Computed values

Crystal	Space group	System	Theory	Remark	Result
Rh3V2	Immm	-	r2SCAN meta-GGA	-	volume 13.5 Å³ per atom
Ru4Zn2AlGe	P4/mmm	-	r2SCAN meta-GGA	-	density 9.882 g/cm³; mean distance to the nearest neighbour 2.581 Å; lattice constant a 4.226 Å; lattice constant c 5.973 Å; mean distance from the Al site to its 8 nearest neighbours 2.600 Å
WCoPt	Imm2	-	r2SCAN meta-GGA	-	lowest optical phonon at the zone centre (negative if imaginary) 120.0 cm⁻¹
SnAg2Cl6	R-3	-	r²SCAN+SOC	doubtful	hole mass (harmonic mean over directions) 4.340 m_e
RhNi2Ag3	P4/mmm	-	TM	-	formation energy 0.31 eV per atom
ZrSc2SrO6	P-3m1	-	vdW-DF-cx	-	volume 13.6 Å³ per atom
LaPtAsO6	P312	-	r2SCAN meta-GGA	-	lowest optical phonon at the zone centre (negative if imaginary) 117.2 cm⁻¹; mean electronic relative permittivity 4.655; long-wavelength refractive index (mean over directions) 2.158; birefringence (extraordinary less ordinary index) -0.235
CuNb2CS2	P3m1	(11-20) biaxial strain, ε_∥ = -1.5%, ε_⊥ = 0	r2SCAN meta-GGA	-	lowest optical phonon at the zone centre (negative if imaginary) 98.77 cm⁻¹
SnGa2MgN4	I-42m	-	GGA-PBEsol	-	calculated band gap 1.21 eV
CuAu2Pt3	P-3m1	uniaxial strain ε = -1% along [1-100]	GGA-PBEsol	-	lowest optical phonon at the zone centre (negative if imaginary) 29.37 cm⁻¹
Zr4Si7Ge	Cm	-	r2SCAN meta-GGA	-	formation energy -0.65 eV per atom
MgHfPd2	Fm-3m	-	DFT-LDA	-	lowest optical phonon at the zone centre (negative if imaginary) 112.9 cm⁻¹